Computed values

When the (010) face of monoclinic AgCuGeSe₃ (No. 8) (film thickness 6.2 Å) is calculated with PBE, the average nearest-neighbor distance is 2.405 Å, the height difference between the highest and lowest nuclei in the film is 4.806 Å and the minimum nearest-neighbour distance is 2.329 Å.
We ran PBE+D3(BJ) on a freestanding sheet of orthorhombic HfO₃TeZr (No. 25) (2-layer stack) and found that its average nearest-neighbor distance is 2.176 Å, its thickness between the outermost atoms is 13.96 Å and its avg. interlayer spacing is 8.225 Å.
When the (101̄0) face of 3R-copper indium oxide (film thickness 3.8 Å) is calculated with PBEsol, the average nearest-neighbor distance is 1.856 Å, the height difference between the highest and lowest nuclei in the film is 2.798 Å and the minimum nearest-neighbour distance is 1.718 Å.
We ran PBE on the (112̄0) face of wurtzite boron phosphide (No. 186) (film thickness 8.0 Å) and found that its average nearest-neighbor distance is 1.913 Å, its height difference between the highest and lowest nuclei in the film is 6.531 Å and its minimum nearest-neighbour distance is 1.865 Å.